Computed values

At the PET-OMat-S (machine-learned potential) level, GdSbO$_{4}$ [P2/c] shows a compression modulus of 112 GPa.

According to PBEsol, LaTa2Ge2 [I4/mmm] (-1.5% biaxial strain in the (100) plane) has an average volume per atom of 20.0 Å^3/atom.

At the PBEsol level, InAl$_{3}$BN$_{5}$ [Cm] shows a calculated smallest direct gap of 2.166 eV.

At the MACE-MPA-0 (machine-learned potential) level, LaGd5IrSe2 [Amm2] shows a lowest optical-branch frequency at the BZ center (negative for an imaginary mode) of 34.02 cm⁻¹.

According to r2SCAN, TiRu$_{2}$MoN$_{4}$ [P$\bar{3}$m1] has an average volume per atom of 10.0 Å^3/atom.

According to MS2, CuAgAl$_{2}$Te$_{4}$ [Aem2] has a calculated energy gap of 0.56 eV.

At the MS-PBEl level, CaAs [P-62m] (remark: doubtful: the gap is so narrow that the bands may be crossed or inverted) shows a calculated smallest direct gap of 1.209 eV.

According to M11, Mg$_{2}$Zn$_{4}$Se$_{5}$Te [Cm] ((100)-plane biaxial strain: +2%, cell clamped out of plane) has a calculated smallest direct gap of 6.838 eV.

According to GFN1-xTB (tight binding), In3Al3P4As2 [P3m1] has a C$_{44}$ of 21.93 GPa, a VRH Poisson's ratio of 0.343, an empirical Vickers hardness estimate of 3.479 GPa, an aggregate compressional wave velocity V$_{P}$ of 4.859 km/s, a transverse elastic wave velocity in the polycrystal of 2.377 km/s and a θ$_{D}$^el of 276.6 K.

At the r2SCAN level, Na2AuBi3ZrS8 [C2/m] shows an average volume per atom of 24.5 Å^3/atom.

At the HSE06 level, AlGaP$_{2}$Te$_{4}$Se$_{4}$ [P1] shows a calculated energy gap of 1.47 eV.

According to HSE06+BSE, TlHgF$_{3}$ [Pm$\bar{3}$m] has a lowest direct exciton binding energy of 0.912 eV, an energy of the lowest optically active exciton of 4.441 eV, a lowest photon energy hν with α ≥ 10 μm⁻¹ of 4.210 eV, a reflectance at 589 nm of 10.89 % and a refractive index at 589 nm of 1.985.

According to OFR2, TaNbZn$_{4}$Tl$_{2}$ [P4/mmm] (+1% biaxial strain parallel to (110)) has an electronic DOS in a window of about ±0.4 eV centered on the Fermi energy of 0.303 states/eV per atom.

According to G0W0+BSE, α-LiNbWO$_{6}$ has a lowest direct exciton binding energy of 0.553 eV, a reflectance at 589 nm of 16.72 % and a refractive index at 589 nm of 2.383.

At the r2SCAN level, PtAuO$_{2}$ [P2/m] shows an average volume per atom of 14.1 Å^3/atom.

At the r2SCAN level, Rb$_{2}$KAg$_{3}$Sb$_{2}$ [R$\bar{3}$m] (+2% biaxial strain parallel to (10$\bar{1}$0)) shows an electron effective mass m* of 0.35 m0.